DFT results

[DFT-r2SCAN] Y2Ru3Al (R-3m): mean Bader basin volume (Y) = 14.8 Å³, mean Bader basin volume (Ru) = 22.9 Å³, mean Bader basin volume (Al) = 9.8 Å³